Computed values

crystal & space group & system & theory & average DOS within approximately ±0.4 eV of the Fermi level [states/eV per atom] \\
\hline
Al1 Lu1 Si1 & Cmcm, No. 63 & neutral V_Al, 36-atom simulation cell & PBEsol & 0.339 \\
Mo1 N1 & P6_3/mmc, No. 194 & Ce_Mo (site 1 of 2), 1 out of 16 & r2SCAN+SOC & 0.388 \\
Ge2 Ni3 Zr1 & P6_3/mmc, No. 194 & - & HSEsol & 0.433 \\
beta′-Mg9Si5 & - & - & PBEsol & 0.130 \\